Calculated properties

According to rev-vdW-DF2//r2SCAN+rVV10, the etch step *Hf + *OH + HF(g) + NH3(g) → *Hf-F + H2O(g) + NH3(g) (HF turning OH into H2O, with NH3 as the proton's relay) on hydroxylated m-HfO2(001) (7.6 bridging OH nm⁻²) (lateral cell area of 1.06 nm²) (remark: not checked against measurements; a barrierless path may exist; a better way to the gas may need less; a higher saddle may lie on the way; the saddle covers only a later part of the step) has an overall energy barrier, desorption included (largest energy rise from any state to any later state) of 2.22 eV.

According to r2SCAN+rVV10, the ligand transfer F* + AlCl(CH3)2 → CH3* + AlFCl(CH3), which hands CH3 to a top Al atom (originally bonded to 3 O and 3 F; already with 1 CH3 in place of as many F) on fluorinated α-Al2O3(0001), with 15.3 F per nm² (1.37 nm² cell) (remark: this method missed its lab check on barriers; a lower path may exist; a surface atom is also pulled from its site; other bonds change too; the product has a lower form) has an overall energy barrier, desorption included (largest energy rise from any state to any later state) of 2.36 eV.

At the HSE06-D3(BJ)//r2SCAN+rVV10 level, the ligand transfer F* + Zn(CH3)2 → CH3* + ZnF(CH3), which hands CH3 to the added Al atom (originally bonded to 5 F) on α-AlF3(01-12) plus one AlF3 unit (lateral cell area of 1.92 nm²) (remark: r2SCAN+rVV10 missed its lab check on barriers; a more strongly bound state lies off this path) shows an overall energy barrier, desorption included (largest energy rise from any state to any later state) of 1.56 eV.

According to HSE06-D3(BJ)//r2SCAN+rVV10, the ligand transfer F* + SiBr4 → Br* + SiFBr3, which hands Br to a top Hf atom (originally bonded to 6 F) on HfF4 (100) (lateral cell area of 1.52 nm²) (remark: r2SCAN+rVV10 missed its lab check on barriers; a more strongly bound state lies off this path; the product has a lower form) has an overall energy barrier, desorption included (largest energy rise from any state to any later state) of 0.85 eV.

According to HSE06-D3(BJ)//r2SCAN+rVV10 with a CCSD(T) cluster correction, the etch step (*O)SiF3 + HCl(g) + NH3(g) → *OH + NH3(g) + SiClF3(g) (HCl breaking the last Si-O back bond, with NH3 as the proton's relay; once the site has reacted with 2 HF) on (101)-oriented α-cristobalite SiO2 with 4.9 single surface silanol groups per square nanometer (periodic slab with a lateral area of 1.63 nm²) (remark: r2SCAN+rVV10 missed its lab check on barriers; a better way to the gas may need less; a higher saddle may lie on the way; a proton is already shared or passed in the adsorbed state; the saddle covers only a later part of the step) has an overall activation energy (maximum energy rise from any state to any later state, desorption included) of 2.45 eV.

At the HSE06-D3(BJ)//r2SCAN+rVV10 with a ωB97M-V cluster correction level, the etch step (*Si)2(*SiH)SiH + OH(g) → (*Si)2(*SiH)Si• + H2O(g) (OH• taking H) on silicon (100) surface in the 2×1 reconstruction with one hydrogen atom at each end of every dimer (periodic slab with a lateral area of 1.18 nm²) (remark: r2SCAN+rVV10 missed its lab check on barriers; no saddle was found; semilocal DFT tends to lower or remove radicals' barriers) shows an overall activation energy (maximum energy rise from any state to any later state, desorption included) of 0.21 eV.

At the ωB97M-V//r2SCAN+rVV10 level, the ligand transfer F* + TiCl4 → Cl* + TiFCl3, which hands Cl to the added Zn atom (originally bonded to 5 F) on (110) ZnF2 with one additional ZnF2 unit (lateral cell area of 1.65 nm²) (remark: r2SCAN+rVV10 missed its lab check on barriers; a higher saddle may lie on the way; a lower path may exist; a more strongly bound state lies off this path; the product has a lower form; the saddle may be that of another motion) shows an overall energy barrier, desorption included (largest energy rise from any state to any later state) of 1.36 eV.

At the rev-vdW-DF2 level, inward N transport at the tetragonal MoSi2(110) surface terminated by both Mo and Si (9.3 at./nm² of adsorbed N (5 per simulation cell), surface-to-subsurface migration of the weakest-bound atom between its most stable sites, final depth up to 2.15 Å, others as surface spectators) (remark: not checked against measurements; the layer reconstructs the surface, and other reconstructions may be lower; metastable, as a structure with another adatom moved lies lower; a whole plane shifted sideways, so it may depend on the slab's size) shows an overall electronic energy barrier (w/o ZPVE) of 0.98 eV, a ZPE(TS) − ZPE(IS) of -0.04 eV and a preexponential factor A at 300 °C of 8e+12 s⁻¹.

At the rev-vdW-DF2//r2SCAN+rVV10 level, the reaction O-H* + Zr(NMe2)4 → O-Zr(NMe2)3* + HNMe2 (first ligand exchange) on amorphous InGaZnO4 with 6.9 OH per nm² (1.16 nm² cell) (remark: r2SCAN+rVV10 missed its lab check on barriers; no saddle was found; one patch of a glass that a learned potential made; the barrier from the intact adsorbed state is unknown; the path ends above the lowest product, and the step's own rise may be far lower) shows an overall activation energy (maximum energy increase from any state to any later state, including desorption) of 1.01 eV.

At the r2SCAN+rVV10 on rescaled rev-vdW-DF2 geometries level, outward diffusion of P at the Si-terminated NbSi2(10-12) surface (1.0 P atoms/nm², from its most stable site up to 2.15 Å deep to that on the surface) (remark: not checked against measurements; a host atom moved far off its site; metastable, as a structure with a displaced host atom lies over 1 eV lower; the saddle leads to a state with a displaced host atom) shows an overall electronic energy barrier (w/o ZPVE) of 0.00 eV.

According to RPBE on rescaled rev-vdW-DF2 geometries, N diffusion into the Si-terminated ZrSi2(021) surface (axes c < a < b, the most weakly bound atom of an adsorbed layer of 9.8 N atoms/nm² (6 per cell), with the others left on the surface, from its most stable site up to 2.58 Å deep to that 2.58 to 5.16 Å deep) (remark: not checked against measurements; the layer reconstructs the surface, and other reconstructions may be lower; metastable, as a structure with one of the layer's atoms under the surface lies lower) has an overall electronic energy barrier (w/o ZPVE) of 2.25 eV.

According to BEEF-vdW on rescaled rev-vdW-DF2 geometries, diffusion of H toward the bulk at the stepped Ir(211) surface (15.1 at./nm² of adsorbed H (11 per simulation cell), surface-to-subsurface migration of the weakest-bound atom between its most stable sites, final depth up to 2.15 Å, others as surface spectators) (remark: not checked against measurements; a lower route may have been missed) has an overall electronic energy barrier (w/o ZPVE) of 1.25 eV.

At the RPBE//r2SCAN+rVV10 level, the reaction Ta-N-H* + AlCl3 → Ta-N-AlCl2* + HCl (next cycle's ligand exchange; following N-H* + TaCl5 → N-TaCl4* + HCl and then N-TaCl4* + NH3 → N-TaCl3(NH2)* + HCl and then N-TaCl3(NH2)* + NH3 → N-TaCl2(NH2)2* + HCl and then N-TaCl2(NH2)2* + NH3 → N-TaCl(NH2)3* + HCl and then N-TaCl(NH2)3* + NH3 → N-Ta(NH2)4* + HCl; the grafted Ta is bonded to one NH of the surface) on β-Si3N4(0001) with 6.0 NH2 and 6.0 NH per nm² (1.50 nm² cell) (remark: r2SCAN+rVV10 missed its lab check on barriers; a higher saddle may lie on the way; a lower path may exist; the path ends above the lowest product, and the step's own rise may be far lower) shows an overall activation energy (maximum energy increase from any state to any later state, including desorption) of 1.65 eV.

At the RPBE on rescaled rev-vdW-DF2 geometries level, upward diffusion of subsurface boron at the Co/Si-terminated (110) facet of CoSi2 (absorbed B (up to 2.15 Å deep) to adsorbed, each in its lowest-energy site, 1.2 atoms/nm²) (remark: not checked against measurements; a host atom moved far off its site) shows an overall electronic energy barrier (w/o ZPVE) of 0.32 eV.

According to RPBE on rescaled rev-vdW-DF2 geometries, N diffusion into the Pt(111) surface (10.6 at./nm² of adsorbed N (5 per simulation cell), surface-to-subsurface migration of the weakest-bound atom between its most stable sites, final depth up to 2.15 Å, others as surface spectators) (remark: not checked against measurements; metastable, as a structure with two adatoms bonded lies lower) has an overall electronic energy barrier (w/o ZPVE) of 1.45 eV.

According to RPBE//r2SCAN+rVV10, the ligand transfer F* + Al(C2H5)3 → C2H5* + AlF(C2H5)2, which hands C2H5 to a top Zn atom (originally bonded to 4 F and 1 O) on fluorinated wurtzite ZnO(10-10), with 11.9 F per nm² (1.34 nm² cell) (remark: r2SCAN+rVV10 missed its lab check on barriers; a higher saddle may lie on the way; a lower path may exist; a more strongly bound state lies off this path; its electronic state is in doubt; the surface is metastable, as it has a lower form) has an overall energy barrier, desorption included (largest energy rise from any state to any later state) of 0.38 eV.